Simulation summary

We ran r2SCAN meta-GGA on Ca3Hg2As4 (calcium mercury arsenide) (C2/m) (fixed Ca3Zn2As4 cell) and found that its B0 is 71 GPa.